DFT results

Q: What does r2SCAN on HSE06 geometries give for F in an interstitial position neighboring F substituting for O in bixbyite diindium trioxide (charge +1, spin 1/2, about C1 symmetry, nucleus: In with 6 O at 2.09 to 2.22 Å, 2.09 Å from the atom with the most spin)?
A: The quadrupole coupling eQVzz/h of ¹¹⁵In is 185 MHz and the net spin on the atom (in its Voronoi cell) is -0.004 electrons.

Task: estimate the PBEsol on HSE06 geometries result for Os substituting for Ga in indium gallium zinc oxide [P2/m] (Ga and Zn ordered in rows, charge +2, spin 1/2, about Cs symmetry, nucleus: In with 6 O at 2.13 to 2.26 Å, 3.68 Å from the atom with the most spin, mean of 2 alike) (remark: the sign means little, as η is near 1).
Answer: quadrupole coupling eQVzz/h of ¹¹⁵In 150 MHz